DFT results

Formula  Symmetry  Case  Functional  Remark  Result
hydroxylated (0001) slab of wurtzite ZnO (bridging OH: 5.6 nm⁻²)  -  N atom (bonded to 2 H and N, and to Zn of the surface; donating an H bond to O; one of 2 alike) of intact adsorbed N2H4, adsorption density 0.92 nm⁻²  HSE06 ΔSCF on r2SCAN+rVV10 geometries  not checked against measurements; the slab has an unscreened polarization field; a bond of the surface opens  N 1s binding energy minus that of N bonded to 2 H and N in gaseous N2H4 -1.73 eV
Si4O5N2 on Si(001)  -  added N atom (bonded to 1 H at 1.02 Å and 2 Si at 1.69 to 1.74 Å; 0.2 Å into the amorphous Si4O5N2 from the interface) at an O vacancy with added NH (charge 0; 0.2 Å into the amorphous Si4O5N2 from the interface) in a stack  r2SCAN ΔSCF on HSE06 geometries  atoms' shifts narrowly missed their lab check; one small model of the interface  N 1s core-level shift with respect to the mean binding energy in the interior of a-Si4O5N2 without the defect -0.58 eV
monoclinic HfO2 with a fluorinated (001) face carrying bridging fluorine at an areal density of 7.6 nm⁻²  -  N atom (in H6NSi2; bonded to 2 Si, and to Hf of the surface) of reacted trisilylamine (split into H6NSi2 (on Hf) and SiH3 (on O)), adsorption density 0.95 nm⁻²  PBEsol ΔSCF on r2SCAN+rVV10 geometries  not checked against measurements; one of several forms of this termination; the surface is metastable, as it has a lower form; other products may be lower  N 1s CLS relative to N coordinated to 3 Si in an isolated SiH3(NSi2H6) molecule -1.55 eV
OH/H-terminated Si(100)-(2×1) (one of each per dimer, all OH on the same side of the dimer row)  -  N atom (in a molecule with no bond to the surface; bonded to H and 2 C; accepting an H bond from O, donating an H bond to O) of intact adsorbed HNMe2, adsorption density 0.85 nm⁻²  r2SCAN ΔSCF on r2SCAN+rVV10 geometries  not checked against measurements; the surface is metastable, as it has a lower form  core-level N 1s binding-energy shift relative to N bonded to H and 2 C in gaseous HNMe2 -0.64 eV; initial-state part of the N 1s shift (relative to N bonded to H and 2 C in gaseous HNMe2) 0.99 eV; final-state (screening) part of the N 1s shift (relative to N bonded to H and 2 C in gaseous HNMe2) -1.63 eV
adsorbate-free Cu (111) facet  -  N atom (bonded to 2 C and Si, and to Cu of the surface) of intact adsorbed SiH3(NMe2), adsorption density 1.14 nm⁻²  PBEsol ΔSCF on r2SCAN+rVV10 geometries  not checked against measurements  core-level N 1s binding-energy shift (relative to N bonded to 2 C and Si in gaseous SiH3(NMe2), after adding the adsorbate-free surface's work function) -0.52 eV
pristine (0001) facet of α-phase Al2O3  -  N atom (bonded to 2 C and Ta) of intact adsorbed Ta(NtBu)(NEt2)3, adsorption density 0.73 nm⁻²  r2SCAN ΔSCF on r2SCAN+rVV10 geometries  not checked against measurements; partly dissociated, with a bond stretched by over 18%  core-level N 1s binding-energy shift relative to N bonded to 2 C and Ta in gaseous Ta(NtBu)(NEt2)3 0.39 eV; initial-state part of the N 1s shift (relative to N bonded to 2 C and Ta in gaseous Ta(NtBu)(NEt2)3) 1.25 eV; final-state (screening) part of the N 1s shift (relative to N bonded to 2 C and Ta in gaseous Ta(NtBu)(NEt2)3) -0.86 eV
wurtzite AlN  P63mc  Sc on Al's site next to interstitial N, charge -1, atom: N with 1 N at 1.49 Å, 2 Al at 1.76 to 1.88 Å and 1 Sc at 2.05 Å, part of the defect  HSE06 ΔSCF on r2SCAN geometries  such values missed their lab check  N 1s XPS chemical shift relative to the defect-free host -0.79 eV
wurtzite GaN  P63mc  Ca on Ga's site next to interstitial Ga, charge +2, atom: N with 3 Ga at 1.87 to 1.96 Å and 1 Ca at 2.09 Å, 2.1 Å from the defect  HSE06 ΔSCF on r2SCAN geometries  such values missed their lab check  N 1s XPS chemical shift relative to the defect-free host -0.21 eV
β-Si3N4(0001) with 6.0 NH2 and 6.0 NH per nm²  -  N atom (in C6H18N3Si; bonded to 2 C and Si; one of 3 alike) of the adsorbed product of the step N-H* + SiH(NMe2)3 → N-Si(NMe2)3* + H2, coverage 0.67 per nm²  PBEsol ΔSCF on r2SCAN+rVV10 geometries  not checked against measurements; the product may have lower forms  N 1s core-electron binding energy shift (ΔCEBE) from N attached to 2 C and one Si in gaseous (Me2N)3SiH -1.24 eV
bare β-Ga2O3(010)  -  N atom (in C4H12N2Si; bonded to 2 C and Si, and to Ga of the surface) of reacted SiH(NMe2)3 (split into C4H12N2Si (on Ga and O), H (on Ga) and C2H6N (on Ga)), coverage 0.73 per nm²  PBEsol ΔSCF on r2SCAN+rVV10 geometries  not checked against measurements; the surface is metastable, as it has a lower form; other products may be lower  N 1s core-electron binding energy shift (ΔCEBE) from N attached to 2 C and one Si in gaseous (Me2N)3SiH 1.82 eV
(2×2) phase of fcc-site O on Ir(111) at 1/4 ML coverage  -  N atom (bonded to 2 C and Al; one of 3 alike) of intact adsorbed Al(NMe2)3, adsorption density 0.98 nm⁻²  r2SCAN ΔSCF on r2SCAN+rVV10 geometries  not checked against measurements  core-level N 1s binding-energy shift (relative to N bonded to 2 C and Al in gaseous Al(NMe2)3, after adding the adsorbate-free surface's work function) -0.03 eV; initial-state part of the N 1s shift (relative to N bonded to 2 C and Al in gaseous Al(NMe2)3, after adding the adsorbate-free surface's work function) 2.45 eV; final-state (screening) part of the N 1s shift (relative to N bonded to 2 C and Al in gaseous Al(NMe2)3, after adding the adsorbate-free surface's work function) -2.48 eV
bare TiN(100)  -  N atom (in C4H10N; bonded to 2 C, and to Ti of the surface) of the adsorbed product of the step Ta(NtBu)(NEt2)3 → Ta(NtBu)(NEt2)2* + NEt2*, coverage 0.86 per nm²  PBEsol ΔSCF on r2SCAN+rVV10 geometries  not checked against measurements; the product may have lower forms; the hole is probably overscreened in this small cell  core-level N 1s binding-energy shift (relative to N bonded to 2 C and Ta in gaseous Ta(NtBu)(NEt2)3, after adding the adsorbate-free surface's work function) -2.15 eV